DFT results

At the r2SCAN meta-GGA level, Ba3SrMg2P3Cl3 (space group Cm) (remark: doubtful: it includes the strain energy of another functional's geometry) shows a ΔE_mix vs. C2/m Ba4Mg2P3Cl3 and C2/m Sr4Mg2P3Cl3 of -7.193 meV atom⁻¹.